First-principles data

Formula	Space group	System	Theory	Remark	Energy per atom referenced to the P1-ordered phase with 32% unlike pairs [meV atom⁻¹]
In₂Ga₂B₄AsP₇	P1, #1	ordering with P1 symmetry, 17% of pairs unlike	DFT (LDA)	doubtful: it includes the strain energy of another functional's geometry	3.339